With DD-PBE0 on HSE06 geometries, we obtain for the O(i)–Ti(Hf) complex in monoclinic HfO2 (charge -1, spin 1/2, about C1 symmetry, nucleus: O with 1 O at 2.03 Å and 3 Hf at 2.08 to 2.22 Å, 2.03 Å from the atom with the most spin) (remark: this charge is never the stable one) an isotropic ¹⁷O HFCC of -49.6 MHz, an A_dip(¹⁷O) (A∥ = A_iso + 2A_dip) of -65.4 MHz, a ¹⁷O quadrupole coupling constant of -4.23 MHz and a site spin magnetisation (Voronoi-cell integration) of 0.387 electrons.
Calculations on the reaction Zr-O-H* + TiCl4 → Zr-O-TiCl3* + HCl (next cycle's ligand exchange; following O-H* + ZrCl4 → O-ZrCl3* + HCl and then O-ZrCl3* + H2O → O-ZrCl2(OH)* + HCl and then O-ZrCl2(OH)* + H2O → O-ZrCl(OH)2* + HCl and then O-ZrCl(OH)2* + H2O → O-Zr(OH)3* + HCl; the grafted Zr is bonded to one O and one OH of the surface) on α-cristobalite SiO2(101) with a single-silanol density of 4.9 nm⁻² (in-plane supercell area of 1.63 nm²) with r2SCAN+rVV10 (remark: other bonds change too) yield a zero-point energy correction to the activation barrier from the adsorbed state of -0.12 eV, a zero-point energy correction to the transition-state energy relative to the separated reactants of -0.11 eV and a ΔZPE (separated reactants → separated products) of -0.10 eV.